monoclinic Sc3AsS2 (C2/m) by PBEsol => near-Fermi-level density of states (DOS, window half-width ≈ 0.4 eV) 0.435 states/eV per atom
cubic LaYPdCu (F-43m), Li_Cu center, site fraction 1/8 by HSE06 => near-Fermi-level density of states (DOS, window half-width ≈ 0.4 eV) 0.587 states/eV per atom
tetragonal TiNbMo2Al12 (I4/mmm), Va_Mo^{0} center, 32-atom simulation cell by HISS => near-Fermi-level density of states (DOS, window half-width ≈ 0.4 eV) 0.172 states/eV per atom
Ti3Nb2Al2C3 (R3m) by mTASK => near-Fermi-level density of states (DOS, window half-width ≈ 0.4 eV) 0.295 states/eV per atom
orthorhombic USeTe (Pnma) by vdW-DF2 => near-Fermi-level density of states (DOS, window half-width ≈ 0.4 eV) 1.194 states/eV per atom, spin polarization around the Fermi energy 90.26 %, largest on-site spin moment 2.109 μ_B
tetragonal PtPd2Al (I4/mcm), Mn_Pt center, site fraction 1/8 by r²SCAN+rVV10 => near-Fermi-level density of states (DOS, window half-width ≈ 0.4 eV) 0.470 states/eV per atom, spin polarization around the Fermi energy 1.17 %, cell spin magnetic moment 4.814 μ_B, largest on-site spin moment 4.223 μ_B
Ca2Pd4Ge3Si (P-4m2) by BEEF-vdW => near-Fermi-level density of states (DOS, window half-width ≈ 0.4 eV) 0.467 states/eV per atom
tetragonal Ti4Fe5Al (P4/mmm) by AM05 => near-Fermi-level density of states (DOS, window half-width ≈ 0.4 eV) 0.679 states/eV per atom
cubic MgRuCoGe (F-43m) by HISS => near-Fermi-level density of states (DOS, window half-width ≈ 0.4 eV) 0.241 states/eV per atom
Co3AlSi5 (P-1), neutral Al vacancy, 36-atom cell by vdW-DF3-opt1 => near-Fermi-level density of states (DOS, window half-width ≈ 0.4 eV) 0.504 states/eV per atom
hexagonal RuCoNi2 (P-6m2), Cu_Ru center, 11.1% Cu doping by r2SCAN => near-Fermi-level density of states (DOS, window half-width ≈ 0.4 eV) 1.110 states/eV per atom, spin polarization around the Fermi energy -39.19 %, cell spin magnetic moment 31.33 μ_B, largest on-site spin moment 2.054 μ_B
triclinic Sn2Si5C6Ge (P1), Si_Sn^{0} center (next to 2 C), 28-atom simulation cell by HSE06 => near-Fermi-level density of states (DOS, window half-width ≈ 0.4 eV) 0.089 states/eV per atom
L10 AuCu, Si_Cu center, site fraction 1/16 by BEEF-vdW => near-Fermi-level density of states (DOS, window half-width ≈ 0.4 eV) 0.308 states/eV per atom
orthorhombic Ba2AgZn3Sb4 (C222) by HISS => near-Fermi-level density of states (DOS, window half-width ≈ 0.4 eV) 0.193 states/eV per atom
tetragonal Y2TeSe (P4mm) by PBEsol => near-Fermi-level density of states (DOS, window half-width ≈ 0.4 eV) 0.510 states/eV per atom
Ir4ZnSn7 (Immm), close pair by vdW-DF3-opt1 => near-Fermi-level density of states (DOS, window half-width ≈ 0.4 eV) 0.515 states/eV per atom
monoclinic Cd2Zn4S2Te3Se (C2) by optPBE-vdW => near-Fermi-level density of states (DOS, window half-width ≈ 0.4 eV) 0.041 states/eV per atom
tetragonal AuCu2InS4 (I-42m), Va_Cu^{0} center, 32-atom simulation cell by HSE06 (remark: doubtful: the average over energy may be far from the value at the Fermi level itself, and can even change the other way) => near-Fermi-level density of states (DOS, window half-width ≈ 0.4 eV) 0.490 states/eV per atom
NbAuAl (P63/mmc), neutral Au vacancy, 36-atom cell by MS0 => near-Fermi-level density of states (DOS, window half-width ≈ 0.4 eV) 0.688 states/eV per atom
rhombohedral LaNiO3, Al_Ni center, site fraction 1/8 by r2SCAN (remark: doubtful: the cells may be in different spin or electronic states, so their differences needn't come from the stated change) => near-Fermi-level density of states (DOS, window half-width ≈ 0.4 eV) 0.122 states/eV per atom
hexagonal Zr4RuAlC2 (P-6m2), Ge_C center, site fraction 1/8 by AM05 => near-Fermi-level density of states (DOS, window half-width ≈ 0.4 eV) 0.580 states/eV per atom
tetragonal Ca5Pd4Au (P4/mmm), Va_Ca^{0} center (site 2 of 3), 40-atom simulation cell by BEEF-vdW => near-Fermi-level density of states (DOS, window half-width ≈ 0.4 eV) 0.377 states/eV per atom
Hf5PtZn4 (P4/mmm), In substituting for Zn (next to 8 Hf, 1 Pt and 5 Zn), 1 in 16 by r2SCAN => near-Fermi-level density of states (DOS, window half-width ≈ 0.4 eV) 0.543 states/eV per atom
tetragonal SrRhGe3 (I4mm) by LDA => near-Fermi-level density of states (DOS, window half-width ≈ 0.4 eV) 0.387 states/eV per atom